Simulation summary

crystal & symmetry & case & method & remark & result \\
\hline
Si2S & Cmcm & - & r2SCAN+D4 & - & density 2.29 g/cm³; energy above competing phases 102 meV/atom \\
AlIn$_2$N$_3$ & Cmc2$_1$ & - & G0W0 with the Wannier-Mott model (from r2SCAN) & with the binding by the Wannier-Mott model & calculated optical gap by G0W0 and the Bethe-Salpeter equation 2.16 eV; energy of the lowest direct exciton by G0W0 and the Bethe-Salpeter equation 2.16 eV \\
As$_3$Sn$_4$ & R$\bar{3}$m & - & r2SCAN meta-GGA & - & phonon-limited resistivity at 300 K along the best direction in r2SCAN 19.14 μΩ cm; ratio of the highest to the lowest resistivity by direction in r2SCAN 2.06; phonon-limited resistivity at 77 K by Ziman's formula in r2SCAN 4.42 μΩ cm; rise of the phonon-limited resistivity with temperature at 300 K in r2SCAN 0.349 % per K; Drude lifetime of the electrons at 300 K in r2SCAN 8.6 fs; plasma energy in r2SCAN 4.97 eV \\
P2S3 & Pnma & (301) surface & r2SCAN+rVV10 & perhaps lowered by a distortion & surface energy 0.2 J/m2 \\